Crystal & Space group & Method & Formation enthalpy [eV per atom] & observed \\
\hline
orthorhombic vanadium monoxide & Pmmn & r2SCAN+U & -2.12 & VO (face-centred cubic, Fm-3m): formation enthalpy -431.8 kJ/mol (298 K) \\